Calculated properties

r2SCAN+rVV10 predicts that P42/nmc tetragonal ZrO$_2$, Ba on 3.12% of cation sites, compensating O vacancies on 1.56% of O sites (σ = 0, single SQS configuration, Zr$_{31}$BaO$_{63}$) (remark: not checked against measurements; the cell is held, and may deform if free) has a direction-averaged optical permittivity of 5.06.
r2SCAN+rVV10 gives HfO$_2$ in the tetragonal P42/nmc phase with 3.12% anion-site N substitution and compensating vacancies on 1.56% of the O sites (lattice-matched to the (111) plane of the polar phase at -2% biaxial strain, in its own lowest-energy orientation, Hf$_{32}$O$_{61}$N$_2$ supercell) (remark: not checked against measurements; the tetragonal cell is distorted, and is tetragonal only on average) a direction-averaged optical permittivity of 4.80.
r2SCAN+rVV10 predicts that tetragonal (P42/nmc) ZrO2 with Sc on 3.12% of the cation sites and Cl on 1.56% of the anion sites (stress-free, one quasi-random Zr31ScO63Cl cell) (remark: not checked against measurements) has a direction-averaged optical permittivity of 5.07.
DFT (PBEsol) gives polar orthorhombic (Pca21) Hf0.5Zr0.5O2 with Ba on 6.25% of the cation sites and compensating vacancies on 3.12% of the O sites (stress-free, one quasi-random Hf15Zr15Ba2O62 cell) (remark: not checked against measurements) a direction-averaged optical permittivity of 5.26.
r2SCAN meta-GGA predicts that Cr-doped m-HfO$_2$ (P21/c), 12.5 cat% Cr, with 3.12% compensating O vacancies (σ = 0, single SQS configuration, Hf$_{28}$Cr$_4$O$_{62}$) (remark: not checked against measurements) has a direction-averaged optical permittivity of 4.62.
r2SCAN+rVV10 predicts that tetragonal (P42/nmc) Hf0.5Zr0.5O2 with Gd on 6.25% of the cation sites and compensating vacancies on 1.56% of the O sites (clamped to the polar phase's (001) plane at +2% biaxial strain, in its own lowest orientation, one quasi-random Hf15Zr15Gd2O63 cell) (remark: not checked against measurements; the tetragonal cell is distorted, and is tetragonal only on average) has a direction-averaged optical permittivity of 4.61.
DFT-LDA predicts that P42/nmc tetragonal Hf$_{0.5}$Zr$_{0.5}$O$_2$, Sc on 6.25% of cation sites, compensating O vacancies on 1.56% of O sites (σ = 0, single SQS configuration, Hf$_{15}$Zr$_{15}$Sc$_2$O$_{63}$) (remark: not checked against measurements) has a direction-averaged optical permittivity of 5.38.
r2SCAN+rVV10 gives polar orthorhombic (Pca21) Hf0.5Zr0.5O2 with Ga on 6.25% of the cation sites, Sc on 6.25% of the cation sites and compensating vacancies on 3.12% of the O sites (stress-free, one quasi-random Hf14Zr14Ga2Sc2O62 cell) (remark: not checked against measurements; a more distorted form of the stress-free polar phase is lower) a direction-averaged optical permittivity of 4.77.
r2SCAN+rVV10 gives tetragonal (P42/nmc) Hf0.5Zr0.5O2 with Al on 6.25% of the cation sites, compensating vacancies on 1.56% of the O sites and uncompensated vacancies on 3.12% of the O sites (stress-free, one quasi-random Hf15Zr15Al2O61 cell) (remark: not checked against measurements; the cell is held, and may deform if free) a direction-averaged optical permittivity of 5.18.
r2SCAN+rVV10 predicts that vacancy-compensated In-doped Pca2₁ ZrO$_2$, In on 12.5% of cation sites and vacancies on 3.12% of O sites (σ = 0, single SQS configuration, Zr$_{28}$In$_4$O$_{62}$) (remark: not checked against measurements) has a direction-averaged optical permittivity of 4.93.
DFT (PBEsol) gives tetragonal (P42/nmc) ZrO2 with Ca on 3.12% of the cation sites and compensating vacancies on 1.56% of the O sites (clamped to the polar phase's (111) plane at +3% biaxial strain, in its own lowest orientation, one quasi-random Zr31CaO63 cell) (remark: not checked against measurements; the tetragonal cell is distorted, and is tetragonal only on average) a direction-averaged optical permittivity of 5.39.
DFT (PBEsol) gives the tetragonal polymorph of ZrO$_2$ (P42/nmc) with 12.5% of its cation sites taken by Y and 12.5% by Nb (σ = 0, single SQS configuration, Zr$_{24}$Y$_4$Nb$_4$O$_{64}$) (remark: not checked against measurements) a direction-averaged optical permittivity of 5.55.
HSE06 hybrid DFT gives cation–anion codoped Pca2₁ ZrO$_2$ (Y on 12.5% of cation sites, F on 6.25% of anion sites) (σ = 0, single SQS configuration, Zr$_{28}$Y$_4$O$_{60}$F$_4$) (remark: not checked against measurements) a direction-averaged optical permittivity of 4.45.
r2SCAN meta-GGA gives polar orthorhombic (Pca21) ZrO2 with Co on 9.38% of the cation sites and compensating vacancies on 4.69% of the O sites (stress-free, one quasi-random Zr29Co3O61 cell) (remark: not checked against measurements) a direction-averaged optical permittivity of 4.98.
DFT-LDA gives the polar orthorhombic Pca21 phase of ZrO$_2$ in which lanthanum replaces 6.25% of the cations, filling consecutive cation planes normal to c one at a time, and 1.56% of the oxygen atoms are removed for charge balance (no external stress, supercell composition Zr$_{30}$La$_2$O$_{63}$) (remark: not checked against measurements) a direction-averaged optical permittivity of 5.46.
HSE06 hybrid DFT predicts that vacancy-compensated Ho-doped Pca2₁ Hf$_{0.5}$Zr$_{0.5}$O$_2$, Ho on 6.25% of cation sites and vacancies on 1.56% of O sites (σ = 0, single SQS configuration, Hf$_{15}$Zr$_{15}$Ho$_2$O$_{63}$) (remark: not checked against measurements) has a direction-averaged optical permittivity of 4.49.
DFT-LDA gives t-ZrO$_2$ (space group P42/nmc) co-doped with 3.12% Gd and 3.12% Sc on cation sites plus 1.56% compensating V_O per O site (σ = 0, single SQS configuration, Zr$_{30}$GdScO$_{63}$) (remark: not checked against measurements) a direction-averaged optical permittivity of 5.53.
HSE06 hybrid DFT gives vacancy-compensated Cr-doped Pca2₁ Hf$_{0.5}$Zr$_{0.5}$O$_2$, Cr on 12.5% of cation sites and vacancies on 3.12% of O sites (σ = 0, single SQS configuration, Hf$_{14}$Zr$_{14}$Cr$_4$O$_{62}$) (remark: not checked against measurements) a direction-averaged optical permittivity of 4.55.
r2SCAN+rVV10 predicts that polar orthorhombic (Pca21) ZrO2 with Sc on 12.5% of the cation sites and F on 6.25% of the anion sites (stress-free, one quasi-random Zr28Sc4O60F4 cell) (remark: not checked against measurements) has a direction-averaged optical permittivity of 4.87.
r2SCAN meta-GGA predicts that P42/nmc tetragonal Hf$_{0.5}$Zr$_{0.5}$O$_2$, Zn on 3.12% of cation sites, compensating O vacancies on 1.56% of O sites (epitaxial constraint: polar phase (111), biaxial strain 0%, orientation of lowest energy for this phase, 1 SQS, Zr$_{16}$Hf$_{15}$ZnO$_{63}$) (remark: not checked against measurements) has a direction-averaged optical permittivity of 4.85.
r2SCAN meta-GGA gives monoclinic (P21/c) ZrO2 with Gd on 6.25% of the cation sites, Ce on 3.12% of the cation sites and compensating vacancies on 1.56% of the O sites (stress-free, one quasi-random Zr29Gd2CeO63 cell) (remark: not checked against measurements) a direction-averaged optical permittivity of 4.86.
r2SCAN meta-GGA predicts that tetragonal (P42/nmc) HfO2 with Ce on 6.25% of the cation sites (clamped to the polar phase's (001) plane at -1% biaxial strain, in its own lowest orientation, one quasi-random Hf30Ce2O64 cell) (remark: not checked against measurements) has a direction-averaged optical permittivity of 4.89.
r2SCAN meta-GGA gives t-HfO$_2$ (space group P42/nmc) with 75% Zr placed in adjacent cation planes in turn, the planes perpendicular to c of the polar phase (no external stress, supercell composition Zr$_{24}$Hf$_8$O$_{64}$) (remark: not checked against measurements) a direction-averaged optical permittivity of 4.99.
HSE06 hybrid DFT predicts that Gd,Ga-codoped polar orthorhombic (Pca2_1) ZrO$_2$ with Gd on 3.12% and Ga on 3.12% of the cation sites and compensating vacancies on 1.56% of the O sites (σ = 0, single SQS configuration, Zr$_{30}$GdGaO$_{63}$) (remark: not checked against measurements) has a direction-averaged optical permittivity of 4.62.